First-principles data

Compound & Space group & System & Theory & Remark & Result \\
\hline
rocksalt MnO & - & (001)-oriented surface, 8.7 Å slab & DFT (PBEsol) & not the ground state & density of states within about 0.2 eV of the Fermi level 0.358 states/eV per atom; spin polarisation near the Fermi level 25.42 %; largest spin moment on one atom 4.275 μB \\
NiAs-type PtSn & P63/mmc & (11-20) surface, 6.2 Å film & DFT (PBEsol) & - & density of states within about 0.2 eV of the Fermi level 0.416 states/eV per atom \\
A7 Sb & - & (10-11)-oriented surface, 18.0 Å slab & DFT (PBE) & - & density of states within about 0.2 eV of the Fermi level 0.180 states/eV per atom \\
TiSe & - & (100)-oriented slab, ≈10-Å-thick layer & vdW-DF2 & - & density of states within about 0.2 eV of the Fermi level 0.798 states/eV per atom \\
MgZr & R-3m & - & r2SCAN meta-GGA & - & density of states within about 0.2 eV of the Fermi level 0.551 states/eV per atom; mean Fermi velocity 4.471 10⁵ m/s \\
TiW2CN2 & P-6m2 & (11-20)-oriented surface, 5.7 Å slab & r2SCAN meta-GGA & - & density of states within about 0.2 eV of the Fermi level 0.636 states/eV per atom \\
Co3Fe2Ni & Pmm2 & - & DFT (PBE) & - & density of states within about 0.2 eV of the Fermi level 0.990 states/eV per atom; spin polarisation near the Fermi level -68.24 %; largest spin moment on one atom 2.611 μB \\
B27 FeB & - & (010)-oriented surface, 8.8 Å slab & DFT (PBEsol) & - & density of states within about 0.2 eV of the Fermi level 0.891 states/eV per atom; spin polarisation near the Fermi level -54.70 %; largest spin moment on one atom 1.634 μB \\
ZrTaS2Se2 & Pm & isolated sheet, 1L nanosheet & DFT-LDA & doubtful & density of states within about 0.2 eV of the Fermi level 0.421 states/eV per atom \\
Pd3Zn & P63/mmc & (0001)-oriented surface, 9.0 Å slab & DFT (PBE) & - & density of states within about 0.2 eV of the Fermi level 1.049 states/eV per atom \\
LiFeO2 & I41/amd & (001) surface, 8.1 Å film & DFT (PBEsol) & - & density of states within about 0.2 eV of the Fermi level 0.456 states/eV per atom; spin polarisation near the Fermi level -41.93 %; largest spin moment on one atom 3.456 μB \\
Cu4Al & R-3m & - & DFT-LDA & - & density of states within about 0.2 eV of the Fermi level 0.294 states/eV per atom \\
CoCu & P63/mmc & (10-10) surface, 8.6 Å film & DFT (PBEsol) & - & density of states within about 0.2 eV of the Fermi level 1.015 states/eV per atom; spin polarisation near the Fermi level -69.13 %; largest spin moment on one atom 1.682 μB \\
PbSnSb2 & R3m & (11-20)-oriented surface, 6.2 Å slab & DFT (PBE) & doubtful & density of states within about 0.2 eV of the Fermi level 0.473 states/eV per atom \\
RuAl & - & (110)-oriented slab, approx. thickness 12 Å, Zr instead of the outermost Al & DFT (PBE) & - & density of states within about 0.2 eV of the Fermi level 0.767 states/eV per atom \\
C11b WSi2 & - & (101)-oriented surface, 12.0 Å slab & DFT (PBE) & - & density of states within about 0.2 eV of the Fermi level 0.433 states/eV per atom \\
C40 TaSi2 & - & (0001)-oriented surface, 10.9 Å slab & r2SCAN+rVV10 & - & density of states within about 0.2 eV of the Fermi level 0.657 states/eV per atom \\
rocksalt HfC & - & (001)-oriented surface, 11.5 Å slab & DFT (PBE) & - & density of states within about 0.2 eV of the Fermi level 0.142 states/eV per atom \\
TiNiSi4 & R-3m & - & DFT-LDA & - & density of states within about 0.2 eV of the Fermi level 0.343 states/eV per atom \\
YB4 & P4/mbm & (100)-oriented surface, 10.5 Å slab & r2SCAN meta-GGA & - & density of states within about 0.2 eV of the Fermi level 0.219 states/eV per atom \\
2H-Ag & - & - & WC & - & density of states within about 0.2 eV of the Fermi level 0.289 states/eV per atom; mean Fermi velocity 12.99 10⁵ m/s \\
NiIn2 & I4/mcm & (101)-oriented surface, 10.3 Å slab & r2SCAN meta-GGA & doubtful & density of states within about 0.2 eV of the Fermi level 0.537 states/eV per atom \\
cubic PdSe2 & - & (110)-oriented surface, 6.6 Å slab & DFT (PBE) & - & density of states within about 0.2 eV of the Fermi level 0.615 states/eV per atom \\
FeCl2 & R-3m & isolated sheet, 4 ML & rev-vdW-DF2 & - & density of states within about 0.2 eV of the Fermi level 0.804 states/eV per atom; spin polarisation near the Fermi level -100 %; largest spin moment on one atom 3.498 μB \\
PtNiSi2 & Pmn21 & (100) surface, 5.2 Å film & DFT (PBEsol) & - & density of states within about 0.2 eV of the Fermi level 0.436 states/eV per atom \\
AgPb & Pm-3m & (110)-oriented surface, 7.8 Å slab & DFT (PBE) & - & density of states within about 0.2 eV of the Fermi level 0.505 states/eV per atom \\
TiNbGe2 & Cmmm & (100)-oriented surface, 7.2 Å slab & DFT-LDA & - & density of states within about 0.2 eV of the Fermi level 0.957 states/eV per atom \\
Ta3NbC4 & P4/mmm & (110) surface, 11.2 Å film & DFT (PBE) & - & density of states within about 0.2 eV of the Fermi level 0.330 states/eV per atom \\
TiTe2 & R3m & isolated sheet, 4 ML & rev-vdW-DF2 & doubtful & density of states within about 0.2 eV of the Fermi level 0.474 states/eV per atom \\
RuO2 & - & (100)-oriented slab, approx. thickness 11 Å, Se instead of the outermost O & RPBE & - & density of states within about 0.2 eV of the Fermi level 0.497 states/eV per atom \\
Na3Pb2 & C2/m & (110) surface, 5.1 Å film & DFT (PBE) & doubtful & density of states within about 0.2 eV of the Fermi level 0.437 states/eV per atom \\
LaIrGe3 & I4mm & - & PBE+rVV10L & - & density of states within about 0.2 eV of the Fermi level 0.314 states/eV per atom \\